NaLi2AuI4 [I-42m] by DFT-r2SCAN -> one-third of the trace of the high-frequency dielectric tensor 3.523, n_avg (long-wavelength limit, mean over directions) 1.877, n_e − n_o 0.045
WGeSi [I4mm] by DFT-PBEsol -> D(E) averaged from about 0.2 eV below to about 0.2 eV above E_F 0.156 states/eV per atom, mean Fermi velocity ⟨v_F⟩ 5.018 10⁵ m/s, polycrystalline shear modulus in the Voigt-Reuss-Hill approximation 167.3 GPa, aggregate Young's modulus Y (VRH) 396.9 GPa, directionally averaged bare plasma frequency 2.794 eV, Drude plasma frequency for light polarized in the basal plane 2.615 eV
SrAg2P4 [I4/mmm] by DFT-PBEsol -> bulk modulus B 73 GPa
NbRh2Pd [P4/mmm] by DFT-r2SCAN -> E_form -0.5 eV atom⁻¹